First-principles data

Crystal; Space group; Functional; Shear modulus [GPa]; Young's modulus [GPa]
Mg4Te3Se; Pmm2; r2SCAN+rVV10; 14; 38
CsGaS₂-mC16; -; r2SCAN+rVV10; 9; 23
CrB; Cmcm; r2SCAN; 239; 560
Cu₂ZnGeTeS₃; Cm; r2SCAN+rVV10; 33; 87
Mg₈Al₁₅OsO₃₂; R3̄m; r2SCAN; 102; 261
Na4SiO4; P-1; r2SCAN+rVV10; 36; 91
Lu₄Ni₂PbGe₄; C2/m; r2SCAN; 50; 129
β-CsBiS2; P21/c; r2SCAN+rVV10; 10; 27
Gd₈TaNb₇O₃₂; C2; r2SCAN; 62; 162
Ti₃NbPb₂C₂; P3m1; r2SCAN+rVV10; 73; 185
LiTbSe2; R-3m; r2SCAN; 27; 67
Li9Mg3Zn2; Immm; r2SCAN+rVV10; 13; 33